Compound & Space group & System & Method & Result \\
\hline
CuZnSe2 & R3m & P substituting for Se (next to 3 Cu and 1 Zn), 25% P & PBEsol & lattice parameter along the a axis 3.820 Å; lattice parameter c 19.23 Å; mean dopant-site bond length (CN = 4) 2.303 Å; volumetric strain based on volume per atom -3.692 % \\
PdAg2 & C2/m & - & PBEsol & lattice parameter along the a axis 9.339 Å; b 2.830 Å; lattice parameter c 7.934 Å; crystal density 11.27 g/cm³; mean NN distance 2.793 Å; conventional-cell β 115.1 deg \\